DFT results

compound & space group & case & theory & remark & result & experiment \\
\hline
fluorite TiO2 & Fm-3m & - & GW (G₀W₀@PBE) & - & calculated bandgap 2.23 eV & TiO2 (phase not stated): band gap = 3.0 eV (298 K) \\
ZrCu & P4/nmm & - & r2SCAN & - & DOS near EF (about ±0.2 eV) 0.554 states/eV per atom; Fermi velocity averaged over the Fermi surface 4.961 10⁵ m/s & - \\
hexagonal ScCr₂ & P6₃/mmc & - & PET-OMat-S (machine-learned potential) & without LO-TO splitting & highest phonon wavenumber at q = 0 (without LO–TO splitting) 290 1/cm & - \\
double perovskite La₂CrFeO₆ & R-3 & -1% uniaxial strain along [0001] & AM05 & not the ground state & DOS near EF (about ±0.2 eV) 0.661 states/eV per atom; spin polarization near the Fermi level 13.48 %; largest single-site spin moment (m_max) 3.811 μB & - \\
WMoS2Se2 & P3m1 & - & GFN1-xTB (tight binding) & - & average volume per atom 18.3 Å3/atom & - \\
rhombohedral W₄Nb & R-3m & - & PBEsol & - & ρ0 × λ (∥ c) 8.394 10⁻¹⁶ Ω m² & - \\
A15 Mo₃Ga & - & +2.4% biaxial strain in the (110) plane, other dimensions held & PBEsol & - & DOS near EF (about ±0.2 eV) 0.484 states/eV per atom; ΔE vs. the undeformed cell 27.82 meV atom⁻¹; ⟨σ∥⟩ (tension positive) 12.25 GPa & - \\
BiInSTe₂ & - & nanosheet & PBE0@PBE & doubtful & E_vac − E_CBM 3.99 eV & - \\